cubic tantalum tin antimonide (Ta6SnSb) (Pm-3, #200) was studied in SevenNet-l3i5 (machine-learned potential), where its v_t (polycrystal) equals 1.931 km/s and its Debye temperature (elastic) equals 243.7 K.

Within DFT (PBEsol), PdNi (R-3m) is found to have a calculated energy gap of 0.00 eV.

Within DFT (PBEsol), a gallium-for-nickel substitution (next to 8 Fe and 4 Pt) in tetragonal Fe4CoPtNi2 intermetallic (P4/mmm, #123) (1 in 8) is found to have an a of 3.587 Å, a unit-cell parameter c of 7.177 Å, an average distance from the dopant site to its 12 nearest neighbors of 2.612 Å and a relative variation of the volume per atom of 0.850 %.

Within DFT (PBE), a monoclinic Al6As5P(010) slab (Cm, #8) (12.1 Å film) is found to have a mean distance to the closest neighbouring atom of 2.429 Å, a film thickness t from the outermost nuclear positions of 10.55 Å and a closest atom–atom distance of 2.364 Å.

Within optB88-vdW, the (100) face of tetragonal strontium palladium germanide (SrPd2Ge2) (I4/mmm, #139) (4.4 Å film) is found to have a DOS near E_F (about ±0.2 eV) of 0.712 states/eV per atom.

Within DFT (PBEsol), a rhombohedral Mg2SSe(11-20) slab (R-3m, #166) (5.6 Å film) is found to have a calculated energy gap of 0.41 eV.

Within DFT-LDA, a rock salt strontium monosulfide(110) slab (Fm-3m, #225) (12.8 Å film) is found to have an E_vac − E_CBM of 1.91 eV.

Within HSE06 hybrid DFT, monoclinic ScIn2Al3Mg3O12 (Cm, #8) is found to have a calculated energy gap of 4.77 eV.

Within r2SCAN meta-GGA, a neutral Se-on-Ga antisite (site 4 of 4) in a sheet of Ga4Se3S (32-atom cell) is found to have an out-of-plane distance between the outermost atoms of 5.385 Å, a mean radial shift ⟨Δr⟩ of the defect's first neighbours (negative if inward) of 0.235 Å and a largest displacement magnitude among host-lattice atoms of 0.468 Å.

Within DFT (PBEsol), Sn2GeSTe2 (P3m1) is found to have a calculated max. energy gap near E_F of 0.416 eV and a calculated gap between the highest occupied and lowest unoccupied levels of 0.416 eV.

Within DFT (PBEsol), neutral interstitial fluorine in triclinic magnesium manganese oxide (MgMn4O6) (P-1, #2) (33-atom cell) is found to have a total magnetic moment per cell of 5 μ_B and a largest atomic spin magnetic moment of 3.688 μ_B.

The (010) face of orthorhombic silver thallium telluride (AgTlTe) (Pnma, #62) (9.7 Å film) was studied in r2SCAN meta-GGA, where its mean distance to the closest neighbouring atom equals 2.895 Å, its film thickness t from the outermost nuclear positions equals 7.598 Å and its closest atom–atom distance equals 2.713 Å.